* Li1 N3 in R-3m, No. 166: DFT-HSE06 mass per unit volume 1.815 g/cm³, average nearest-neighbor distance ⟨d_NN⟩ 1.442 Å, a-axis lattice constant 3.296 Å, c-axis lattice parameter 14.28 Å, mean bond length between the Li site and its 6 nearest neighbours 2.255 Å; vs experiment: Li1 N3 (monoclinic, C2/m): density = 1.83 g/cm³
* Ir1 P1 Zr1 in F-43m, No. 216: DFT-r2SCAN mass per unit volume 9.593 g/cm³, average nearest-neighbor distance ⟨d_NN⟩ 2.605 Å, a-axis lattice constant 6.016 Å, mean bond length between the P site and its 4 nearest neighbours 2.605 Å
* Al1 As1 B3 P3 in Pmm2, No. 25: DFT-HSE06 mass per unit volume 3.365 g/cm³, average nearest-neighbor distance ⟨d_NN⟩ 2.049 Å, a-axis lattice constant 3.357 Å, unit-cell parameter b 3.372 Å, c-axis lattice parameter 9.906 Å, mean bond length between the B site and its 4 nearest neighbours 2.019 Å
* Ba1 Ga1 Sn1 Zn2 in I4mm, No. 107: DFT-r2SCAN mass per unit volume 6.377 g/cm³, average nearest-neighbor distance ⟨d_NN⟩ 2.830 Å, a-axis lattice constant 4.599 Å, c-axis lattice parameter 11.24 Å, mean bond length between the Ga site and its 5 nearest neighbours 2.661 Å
* Cd1 In2 La1 Zn1 in I4mm, No. 107: DFT-r2SCAN mass per unit volume 7.472 g/cm³, average nearest-neighbor distance ⟨d_NN⟩ 2.804 Å, a-axis lattice constant 4.519 Å, c-axis lattice parameter 11.89 Å, average distance from the Cd site to its first coordination shell 2.540 Å
* InGaB4N6 in Cm: DFT-r2SCAN mass per unit volume 4.418 g/cm³, average nearest-neighbor distance ⟨d_NN⟩ 1.560 Å, a-axis lattice constant 12.22 Å, unit-cell parameter b 2.644 Å, c-axis lattice parameter 9.438 Å, conventional unit cell angle β 129.8 °
* F1 S3 Sb1 Se2 in P1, No. 1: rVV10 mass per unit volume 3.768 g/cm³, average nearest-neighbor distance ⟨d_NN⟩ 2.162 Å, a-axis lattice constant 4.245 Å, unit-cell parameter b 4.821 Å, c-axis lattice parameter 9.044 Å, average distance from the Sb site to its first coordination shell 2.069 Å
* Ti1 V1 Zn4 in F-43m, No. 216: DFT-r2SCAN (remark: not the ground state) mass per unit volume 6.911 g/cm³, average nearest-neighbor distance ⟨d_NN⟩ 2.624 Å, a-axis lattice constant 7.023 Å, mean bond length between the V site and its 16 nearest neighbours 2.944 Å
* Mo5 Ti1 in P-3m1, No. 164: DFT-r2SCAN mass per unit volume 9.372 g/cm³, average nearest-neighbor distance ⟨d_NN⟩ 2.711 Å, a-axis lattice constant 4.456 Å, c-axis lattice parameter 5.437 Å, mean bond length between the Ti site and its 8 nearest neighbours 2.728 Å
* Lu1 O4 Ta1 in Cmc2_1, No. 36: DFT-r2SCAN mass per unit volume 8.941 g/cm³, average nearest-neighbor distance ⟨d_NN⟩ 1.989 Å, a-axis lattice constant 3.808 Å, unit-cell parameter b 15.32 Å, c-axis lattice parameter 5.349 Å, mean bond length between the Lu site and its 9 nearest neighbours 2.565 Å; vs experiment: Lu1 O4 Ta1 (phase not stated): density = 9.75 g/cm³
* Al2 Fe1 Pt1 in P4/mmm, No. 123: DFT-r2SCAN mass per unit volume 9.921 g/cm³, average nearest-neighbor distance ⟨d_NN⟩ 2.508 Å, a-axis lattice constant 2.955 Å, c-axis lattice parameter 5.844 Å, mean bond length between the Pt site and its 14 nearest neighbours 2.771 Å
* Au2 Cu2 In2 Pd1 Pt1 in C222, No. 21: DFT-PBEsol mass per unit volume 13.90 g/cm³, average nearest-neighbor distance ⟨d_NN⟩ 2.805 Å, a-axis lattice constant 5.625 Å, unit-cell parameter b 7.934 Å, c-axis lattice parameter 5.631 Å, mean separation ⟨d⟩ between platinum and its 12 closest neighbors 2.811 Å
* Cu1 N1 O3 in R-3c, No. 167: DFT-HSE06 mass per unit volume 3.861 g/cm³, average nearest-neighbor distance ⟨d_NN⟩ 1.449 Å, a-axis lattice constant 4.816 Å, c-axis lattice parameter 16.12 Å, mean bond length between the Cu site and its 6 nearest neighbours 2.256 Å
* Al1 Ti2 in Immm, No. 71: DFT-r2SCAN mass per unit volume 4.125 g/cm³, average nearest-neighbor distance ⟨d_NN⟩ 2.807 Å, a-axis lattice constant 2.951 Å, unit-cell parameter b 3.786 Å, c-axis lattice parameter 8.845 Å, mean bond length between the Al site and its 12 nearest neighbours 2.858 Å
* Ag1 Cl6 Lu1 Rb2 in Fm-3m, No. 225: DFT-HSE06 mass per unit volume 3.680 g/cm³, average nearest-neighbor distance ⟨d_NN⟩ 2.833 Å, a-axis lattice constant 10.64 Å, mean bond length between the Lu site and its 6 nearest neighbours 2.582 Å
* Ir4 Mg1 Y1 in F-43m, No. 216: DFT-r2SCAN mass per unit volume 14.25 g/cm³, average nearest-neighbor distance ⟨d_NN⟩ 2.775 Å, a-axis lattice constant 7.435 Å, mean bond length between the Mg site and its 16 nearest neighbours 3.116 Å
* Hg5 Ir2 in C2/m, No. 12: DFT-r2SCAN mass per unit volume 14.74 g/cm³, average nearest-neighbor distance ⟨d_NN⟩ 2.702 Å, a-axis lattice constant 13.17 Å, unit-cell parameter b 4.548 Å, c-axis lattice parameter 5.378 Å, conventional unit cell angle β 104.0 °
* Ta3InB in Pm-3m: DFT-r2SCAN mass per unit volume 13.21 g/cm³, average nearest-neighbor distance ⟨d_NN⟩ 2.371 Å, a-axis lattice constant 4.379 Å, mean bond length between the Ta site and its 2 nearest neighbours 2.190 Å
* In1 Te1 in P-6m2, No. 187: r²SCAN+D3(BJ) mass per unit volume 5.596 g/cm³, average nearest-neighbor distance ⟨d_NN⟩ 2.813 Å, a-axis lattice constant 4.319 Å, c-axis lattice parameter 17.82 Å, mean bond length between the Te site and its 3 nearest neighbours 2.847 Å; vs experiment: In1 Te1 (tetragonal, I4/mcm): density = 6.29 g/cm³
* In3 Rh2 Zr3 in P-62m, No. 189: DFT-r2SCAN mass per unit volume 8.539 g/cm³, average nearest-neighbor distance ⟨d_NN⟩ 2.836 Å, a-axis lattice constant 7.439 Å, c-axis lattice parameter 3.343 Å, mean bond length between the Zr site and its 12 nearest neighbours 3.061 Å
* Ir2 Pt1 in P-3m1, No. 164: DFT-r2SCAN mass per unit volume 22.02 g/cm³, average nearest-neighbor distance ⟨d_NN⟩ 2.691 Å, a-axis lattice constant 2.742 Å, c-axis lattice parameter 6.710 Å, mean bond length between the Ir site and its 12 nearest neighbours 2.732 Å
* Hg2 Mo1 N4 W1 in P-6m2, No. 187: DFT-r2SCAN mass per unit volume 11.74 g/cm³, average nearest-neighbor distance ⟨d_NN⟩ 2.261 Å, a-axis lattice constant 2.957 Å, c-axis lattice parameter 13.77 Å, mean bond length between the Hg site and its 6 nearest neighbours 2.841 Å
* S1 Se1 Te1 Zn3 in Cm, No. 8: DFT-r2SCAN mass per unit volume 5.140 g/cm³, average nearest-neighbor distance ⟨d_NN⟩ 2.411 Å, a-axis lattice constant 13.42 Å, unit-cell parameter b 4.054 Å, c-axis lattice parameter 5.701 Å, conventional unit cell angle β 115.1 °
* Mn1 Pb1 in P2_13, No. 198: DFT-r2SCAN mass per unit volume 9.727 g/cm³, average nearest-neighbor distance ⟨d_NN⟩ 2.960 Å, a-axis lattice constant 5.636 Å, mean bond length between the Pb site and its 13 nearest neighbours 3.237 Å